Calculated properties

Q: What does r2SCAN+U give for LiNiO2 (lithium nickel oxide) [I41/amd]?
A: The bulk elastic modulus is 141 GPa.

Q: What does r²SCAN give for AlVO4 (aluminum vanadate) [C2/m]?
A: The calculated band-gap energy is 2.70 eV.

Q: What does r²SCAN give for Cs2PbGe [I-4c2]?
A: The shear modulus is 6 GPa and the Young modulus is 16 GPa.

Q: What does GGA-PBEsol give for the magnesium tantalum oxide MgTa7O12 [R3]?
A: The average volume per atom is 13.2 Å³/atom.